## hydrolytic cleavage of the Si–N bond of Si(NH2)2-NH in the cyclic silicon nitride cluster Si(NH2)2NH(SiH2NH)2 by aqueous acid (H3O⁺), 3 additional explicit H₂O, etchant at 1 mol L⁻¹, associative reaction path
r2SCAN-D4/SMD//B3LYP-D4 results
remark: this method missed its lab check; probably overstates the barrier, as another protonated group would leave first; another path, with a much lower barrier, may be taken instead; ωB97M-V's Si-N barriers are far below those from measured etch rates
maximum Gibbs energy rise from the reactants or any minimum to a later transition state at 25 °C: 54.7 kJ/mol
common logarithm of the transition-state theory (TST) rate per bond per second in 1 molar etchant at 25 °C: 3.2

## Al-substituted polar orthorhombic Hf0.5Zr0.5O2 with Al on 6.25% of cation sites and 1.56% of the O sites vacant to compensate it, (001) layer under equibiaxial strain of -2%, one Hf15Zr15Al2O63 special quasi-random cell, domain-wall-free polarization reversal through the tetragonal phase
HSE06 on r2SCAN+rVV10 geometries results
calculated band-gap energy (at the transition state): 5.23 eV

## MoO2Cl(a) → MoOCl(a) + O(a) on the Si-terminated (110) face of Mo3Si
r2SCAN+rVV10//rev-vdW-DF2 results
remark: the same calculation in rev-vdW-DF2 missed its lab check; the barrier may be far too high, as the path may not begin at the reactant's lowest pose
barrier height from the adsorbed reactant to the transition state: 0.85 eV

## a single Cu adatom on Mo(110) with Ti in a quarter of its top layer
RPBE results
remark: not checked against measurements; the added element's arrangement is assumed
Ed (hopping, easiest direction): 0.357 eV

## α-cristobalite SiO2(101) with 2.4 OSiMe3 and 2.4 OH per nm², reaction O-H* + SiMe3(NMe2) → O-SiMe3* + HNMe2 (first ligand exchange), 1.63 nm² simulation cell
r2SCAN+rVV10 results
Bader partial charge of the reacting oxygen atom at the transition state: -1.60 e
Bader partial charge of the reacting hydrogen atom at the transition state: 0.49 e
Bader partial charge of the reacting silicon atom at the transition state: 2.96 e
Bader partial charge of the reacting nitrogen atom at the transition state: -1.34 e

## single Zr adatom on a free-standing pristine 1T-PtSe2 monolayer, adatom at its binding site
r2SCAN+rVV10 results
Bader partial charge of zirconium: 1.41 e
nearest-neighbor Zr–Se distance: 2.53 Å
nearest-neighbor Zr–Pt distance: 2.91 Å

## *SiIN(C(CH3)(NCH3))(CH3) → *Me-amd + *SiI on RuSi(110) (CsCl type, Ru/Si-term.), Me-amd: N,N'-dimethylacetamidinate
optB88-vdW//rev-vdW-DF2 results
remark: the same calculation in rev-vdW-DF2 missed its lab check; the saddle has no imaginary mode on a rigid slab
barrier height from the adsorbed reactant to the transition state: 0.52 eV

## amorphous 1:1:2 indium-gallium-zinc oxide, Zn atom (bonded to 3 O; to 4 O without the defect; 2.17 Å from the defect) at an O vacancy (charge 0; the missing O was bonded to 1 In, 1 Ga and 2 Zn; nearest metals In at 1.5 Å, Zn at 2.2 Å, Zn at 2.3 Å, Ga at 2.7 Å and Zn at 3.5 Å)
r2SCAN results
remark: such values missed their lab check; a learned potential made the glass
C_Q(⁶⁷Zn): -18.4 MHz
asymmetry parameter η of the electric field gradient tensor: 0.50

## AlTi (P4/mmm, No. 123), V_Al–F complex
r2SCAN results
remark: not checked against measurements; run without spin, though r2SCAN would give the crystal moments
log₁₀ cv for 50% F trapping at 100 °C (cv in vacancies per host atom): -27.6
log₁₀ cv for 50% F trapping at 400 °C (cv in vacancies per host atom): -15.5
log₁₀ cv for 50% F trapping at 800 °C (cv in vacancies per host atom): -9.9

## (110)-oriented Si with H surface termination, band of the bend of SiH bonded to three Si (4 modes per cell) at the reacting site before the step H* + H* → H2(g) (at two bonded surface atoms (Si-H and Si-H)), slab model with a cell area of 1.3 nm²
rev-vdW-DF2 results
intensity-weighted average harmonic wavenumber: 611 1/cm

## Cu(100) slab with a single Ti-for-Cu substitution at 3.6 Å depth
rev-vdW-DF2 results
remark: this method missed its lab check on pure metals
formation energy of substitutional Ti on the Cu site (referenced to the elemental solids): 0.15 eV
solute segregation energy (zero at the corresponding site 5.4 Å deep, negative where this site is more stable): 0.08 eV

## clean AlN(10-10) surface, surface N atom (bonded to 3 Al, and to Si of the adsorbate; 0.2 Å above the adsorbate-free surface's top heavy atom) beside reacted SiMe2(NMe2)2 (split into C4H12NSi (on Al and N) and C2H6N (on Al)), 1.08 nm⁻² coverage
HSE06 ΔSCF on r2SCAN+rVV10 geometries results
remark: its lab check passed, but had no case like this; other products may be lower
nitrogen 1s ionisation energy referred to the adsorbate-free surface's vacuum level after calibration against a single measured line: 402.05 eV
N 1s BE shift from the substrate signal: 0.92 eV

## β-Si3N4(0001) with 6.0 OH and 6.0 NH per nm², tris(acetylacetonato)ruthenium adsorbed, 1.50 nm² cell
transition-state theory on optB88-vdW//r2SCAN+rVV10 results
remark: not checked against measurements; a lower, reacted state exists; the slab has a lower form
Arrhenius desorption activation energy of the intact molecule at 250 °C: 1.07 eV
lg(k_des/s⁻¹), molecular desorption, T = 150 °C: 7.1
lg(k_des/s⁻¹), molecular desorption, T = 250 °C: 9.6
lg(k_des/s⁻¹), molecular desorption, T = 350 °C: 11.2
lg(k_des/s⁻¹), molecular desorption, T = 450 °C: 12.4

## Cu in place of one Pd atom in the top plane of the Pd(100) surface
BEEF-vdW on rescaled rev-vdW-DF2 geometries results
remark: the same calculation in rev-vdW-DF2 missed its lab check on pure metals
formation energy of substitutional Cu on the Pd site (referenced to the elemental solids): -0.17 eV
solute segregation energy (zero at the corresponding site 3.9 Å deep, negative where this site is more stable): 0.11 eV

## WC-type MoP, relaxed using the r2SCAN functional
r2SCAN results
ballistic-limit conductance per cross-sectional area, current crossing the (0001) plane: 0.739 ×10¹⁵ S/m²
ballistic-limit conductance per cross-sectional area, current crossing the (10-10) plane: 0.594 ×10¹⁵ S/m²
ballistic-limit conductance per cross-sectional area, current crossing the (11-20) plane: 0.601 ×10¹⁵ S/m²
ballistic-limit conductance per cross-sectional area, current crossing the (10-11) plane: 0.684 ×10¹⁵ S/m²

## Be-doped rock-salt MgO (2 Be replacing Mg in 16 formula units), fully strained (111) epitaxial film on NbN, one quasi-random configuration, SG P1
DD-PBE0 on r2SCAN+rVV10 geometries results
remark: not checked against measurements
calculated band-gap energy: 6.68 eV